At the r²SCAN+rVV10 level, Bi1 In2 La2 Sb3 [Pm] shows a mean atomic volume of 29.9 A^3/atom.

According to r²SCAN, Li1 Ni1 Pd1 Sb1 [P4/nmm] has a mean atomic volume of 14.4 A^3/atom.

According to r²SCAN, Mg2Al3CrS8 [R-3m] has a mean atomic volume of 18.8 A^3/atom.

According to r²SCAN, Na3 Nb2 O6 Ta1 [P6₃/mmc] has a mean atomic volume of 10.9 A^3/atom.